* amorphous InGaZnO4 (cooled at 270 K/ps), O atom (bonded to 4 In; 3.60 Å from the defect) at interstitial H (charge +1; as a hydroxyl; nearest metals Zn at 2.4 Å, In at 2.6 Å, Ga at 2.6 Å, In at 2.8 Å and In at 2.9 Å): HSE06 on r2SCAN geometries (remark: such values missed their lab check; a learned potential made the glass) electric quadrupole coupling constant C_Q of the O-17 nucleus -3.90 MHz
* amorphous multicomponent oxide with In, Ga and Zn cations in a mole ratio of 4:2:3, In atom (bonded to 5 O; 2.97 Å from the defect) at an O vacancy (charge 0; the missing O was bonded to 1 In, 1 Ga and 1 Zn; nearest metals Ga at 1.6 Å, Zn at 1.7 Å, In at 2.3 Å, In at 3.0 Å and Zn at 3.1 Å): r2SCAN meta-GGA (remark: not checked against measurements; a learned potential made the glass; with the core hole its sign may differ) ΔE_B(In 1s, initial state) with respect to the pristine-film In average -0.27 eV, In 1s BE shift (initial state only, same atom, defective minus pristine) 0.07 eV
* tungsten (W) (space group No. 229), substitutional Ti solute on the W site at a coherent (112) twin boundary: r2SCAN meta-GGA Q_Bader(Ti), site nearest the fault plane 1.30 e, nearest-neighbour distance of Ti at the site closest to the fault plane 2.757 Å, QTAIM charge of Ti at a site remote from the fault 1.28 e, shortest bond length of Ti in the bulk-like region away from the fault 2.755 Å, relaxation volume Ω_rel in the bulk-like region distant from the fault -0.4 Å³
* aqueous cleavage of the B-N bond of B(OH)2-NHBH2 (a cluster model of boron nitride) by water (helped by H3PO4), 3 added explicit waters, c(etchant) = 1 mol/L, along the associative path: LC-ωPBE-D3(BJ)/SMD//B3LYP-D4 (remark: this method missed its lab check; the change with temperature is unreliable) per-bond log10 TST rate (rate in s⁻¹) for 1 M etchant at T = 80 °C 0.3, per-bond log10 TST rate (rate in s⁻¹) for 1 M etchant at T = 160 °C 0.8
* wurtzite AlN with Ca on 8.33% of the cation sites and Zr on 8.33% of the cation sites, stress-free, one quasi-random Al40Ca4Zr4N48 cell, single domain: r2SCAN+rVV10 electronic (clamped-ion) part of the piezoelectric coefficient e33 -0.48 C/m2, internal-strain contribution to the piezoelectric constant e33 2.22 C/m2, clamped-ion C33 416 GPa
* gas-phase dissociative ionization e⁻ + tBuBr → tBu + Br⁺ + 2 e⁻, parent molecule: tert-butyl bromide: CCSD(T)//ωB97X-D3(BJ) thermochemical threshold at 0 K 14.66 eV
* amorphous multicomponent oxide with In, Ga and Zn cations in a mole ratio of 3:2:1, O atom (bonded to 2 In and 1 Ga; to 2 In, 1 Ga and 1 Zn without the defect; 2.47 Å from the defect) at an O vacancy holding one H (charge -1; as H on metal; the missing O was bonded to 3 In and 1 Ga; nearest metals Ga at 2.0 Å, In at 2.3 Å, In at 2.3 Å, In at 2.8 Å and Zn at 3.5 Å): r2SCAN meta-GGA (remark: such values missed their lab check; a learned potential made the glass; it may ionize in a larger cell; metals trap two of the electrons, and in HSE06 such forms are almost never as stable as charge +1; includes a lasting rearrangement of the glass) electric quadrupole coupling constant C_Q of the O-17 nucleus 5.04 MHz, quadrupole asymmetry parameter η 0.62
* amorphous Al₂O₃ with 7.2 OH per 100 Å² of surface, reaction O-H* + MoO2Cl2 → O-MoO2Cl* + HCl at a full inhibitor layer of methanesulfonic acid (bound by MeSO3H + OH* → CH3SO3* + H2O; 3.6 per nm²), less one molecule per cell,, 10 Pa gas pressure, 1.11 nm² cell: transition-state theory on optB88-vdW//r2SCAN+rVV10 (remark: not checked against measurements; one patch of a glass that a learned potential made; the slab has a lower form; with estimated vibrations) log10(r_net / s⁻¹) per site at 250 °C, competing reactions neglected -0.1, log10(r_net / s⁻¹) per site at 400 °C, competing reactions neglected -0.2, log10(r_net / s⁻¹) per site at 550 °C, competing reactions neglected -0.2